rev-vdW-DF2 predicts that Ru(CH3NC(CH3)NCH2)(Me-amd)(CO)2 adsorbed on Ru(10-11) (Me-amd: N,N'-dimethylacetamidinate) has a net adsorbate charge (Bader partitioning of the electron density) of -1.50 e, a ΔΦ_ads at an area of 1.59 nm² per adsorbate of -0.83 eV and a top harmonic vibrational frequency of the adsorbed species of 3087 cm⁻¹.
rev-vdW-DF2 gives Al(CH3)3 adsorbed on Al-terminated RuAl(100) precovered with 1.9 tmm per nm² (1.07 nm² cell, tmm: trimethylenemethane) a net adsorbate charge (Bader partitioning of the electron density) of -0.33 e, a work-function difference between the surface with and without the adsorbate of -0.04 eV and a top harmonic vibrational frequency of the adsorbed species of 3001 cm⁻¹.
rev-vdW-DF2 gives Al(CH3)3 adsorbed on Al-terminated θ-CuAl2(001) precovered with 15.7 Al per nm² (1.46 nm² cell) (remark: the surface itself rearranges; an adsorbed state may be short-lived) a net adsorbate charge (Bader partitioning of the electron density) of -0.24 e, a work-function difference between the surface with and without the adsorbate of -0.17 eV and a top harmonic vibrational frequency of the adsorbed species of 3019 cm⁻¹.
r²SCAN+rVV10 predicts that Mo(NMe2)4 adsorbed on Si(100)-(2×1), with one OH and one H on each dimer, and every OH on the same side of the row (0.85 intact molecules per nm²) (remark: the gap nearly closes, so it's sensitive to the cell and method) has a Bader net charge on the adsorbed molecule or its fragments of 0.11 e and a vacuum level shift upon adsorption of -0.64 eV.
rev-vdW-DF2 predicts that silicon adatom on bromine-precovered molybdenum (110) (6.2 × 10¹⁴ Br atoms/cm²) (1.12 nm² surface supercell) has a net adsorbate charge (Bader partitioning of the electron density) of -0.21 e, a work-function difference between the surface with and without the adsorbate of 0.11 eV and a top harmonic vibrational frequency of the adsorbed species of 302 cm⁻¹.
r²SCAN+rVV10 predicts that MeNH2 adsorbed on bare TiN(100) (0.86 intact molecules per nm²) (remark: the program warned about an electronic state) has a Bader net charge on the adsorbed molecule or its fragments of 0.02 e and a ΔΦ_ads of -0.54 eV.
r²SCAN+rVV10 gives ZnEt2 adsorbed on fluorinated monoclinic HfO2(001), with 7.6 bridging F per nm² (0.95 intact molecules per nm²) (remark: one of several forms of this termination; the surface is metastable, as it has a lower form) a Bader net charge on the adsorbed molecule or its fragments of 0.11 e and a vacuum level shift upon adsorption of -0.39 eV.
rev-vdW-DF2 gives Ir(111) with adsorbed CH3C(CH2)(CH3)NH2 a net adsorbate charge (Bader partitioning of the electron density) of 0.07 e, a ΔΦ_ads at an area of 1.03 nm² per adsorbate of -1.38 eV and a top harmonic vibrational frequency of the adsorbed species of 3361 cm⁻¹.